DFT results

the AuCsSe3 (110) surface (space group C2/c) (t_film = 11.0 Å) was studied in HISS (remark: doubtful: it includes the strain energy of another functional's geometry), where its surface energy equals 0.10 J/m2. the Ga2CuPt4La (11-20) surface (space group R-3m) (t_film = 6.4 Å) was studied in PBEsol, where its surface energy equals 1.44 J/m2. Within LDA, the (010) surface of Al6PAs5 (space group Cm) (6.0 Å film) (remark: doubtful: it includes the strain energy of another functional's geometry) is found to have a surface energy of 0.97 J/m2. the Pd2Nb3 (101) surface (space group I4/mmm) (t_film = 11.0 Å) was studied in optB88-vdW (remark: doubtful: it includes the strain energy of another functional's geometry), where its surface energy equals 2.41 J/m2. The (001) surface of Ti3V (space group Cmcm) (8.5 Å film) was studied in HSE06 (remark: doubtful: it includes the strain energy of another functional's geometry), where its surface energy equals 2.06 J/m2. Within MACE-MPA-0 (machine-learned potential), the AcOCl (100) surface (space group P4/nmm) (t_film = 4.2 Å) is found to have a surface energy of 0.45 J/m2. the InTlSe (100) surface (space group C2/m) (t_film = 10.8 Å) was studied in HSE06 (remark: doubtful: it includes the strain energy of another functional's geometry), where its surface energy equals 0.14 J/m2. Within HSE06, the (11-20) surface of HfWN (space group P3m1) (7.8 Å film) (remark: doubtful: it includes the strain energy of another functional's geometry) is found to have a surface energy of 2.48 J/m2. Within HSE06, the Al2O3 (110) surface (space group C2/c) (t_film = 9.3 Å) is found to have a surface energy of 1.34 J/m2. Experiment gives Al2O3 (phase not stated) a mean surface energy of 0.905 J/m² (polycrystal). Within r2SCAN, the (100) surface of AmOCl (space group P4/nmm) (9.9 Å film) (remark: doubtful: it includes the strain energy of another functional's geometry) is found to have a surface energy of 0.80 J/m2. Within MS-PBEl, the PtKO6I (11-20) surface (space group P312) (t_film = 10.4 Å) (remark: doubtful: it includes the strain energy of another functional's geometry) is found to have a surface energy of 0.89 J/m2. Within HSE12s, the Ag4Au5 (100) surface (space group I4/mmm) (t_film = 17.3 Å) (remark: doubtful: it includes the strain energy of another functional's geometry) is found to have a surface energy of 1.01 J/m2. Within HISS, the AlNi5 (10-10) surface (space group P-62m) (t_film = 7.4 Å) (remark: doubtful: it includes the strain energy of another functional's geometry) is found to have a surface energy of 1.29 J/m2. Within HISS, the RbFr4Br5 (010) surface (space group Immm) (t_film = 10.9 Å) (remark: doubtful: it includes the strain energy of another functional's geometry) is found to have a surface energy of 0.08 J/m2. the Pd2La2SiAs (11-20) surface (space group P-6m2) (t_film = 10.7 Å) was studied in vdW-DF-cx (remark: doubtful: it includes the strain energy of another functional's geometry), where its surface energy equals 1.48 J/m2. the SnNi8As2 (100) surface (space group P-1) (t_film = 8.2 Å) was studied in HSE12s (remark: doubtful: it includes the strain energy of another functional's geometry), where its surface energy equals 1.49 J/m2. the Pd2Cr3 (110) surface (space group I4/mmm) (t_film = 7.8 Å) was studied in HSE06 (remark: doubtful: it includes the strain energy of another functional's geometry), where its surface energy equals 1.95 J/m2. The (110) surface of LuFeNO (space group P4/mmm) (4.6 Å film) was studied in PET-OMat-S (machine-learned potential), where its surface energy equals 0.77 J/m2. Within HSE06, the Cu2BeBr4 (100) surface (space group I-42m) (t_film = 8.4 Å) is found to have a surface energy of 0.09 J/m2. the InPt2Ba2 (100) surface (space group C2/c) (t_film = 10.1 Å) was studied in PBEsol, where its surface energy equals 0.67 J/m2. The (11-20) surface of NbCuSe2 (space group P63mc) (5.3 Å film) was studied in BEEF-vdW (remark: doubtful: it includes the strain energy of another functional's geometry), where its surface energy equals 0.72 J/m2. Within SG4, the CuAuBa2As2 (11-20) surface (space group P-6m2) (t_film = 4.4 Å) (remark: doubtful: it includes the strain energy of another functional's geometry) is found to have a surface energy of 0.69 J/m2. the CdBa2P2 (100) surface (space group Cmc21) (t_film = 4.4 Å) was studied in r2SCAN, where its surface energy equals 0.60 J/m2. the TaAs2 (001) surface (space group I4/mmm) (t_film = 8.5 Å) was studied in r2SCAN+SOC (remark: doubtful: it includes the strain energy of another functional's geometry), where its surface energy equals 0.43 J/m2.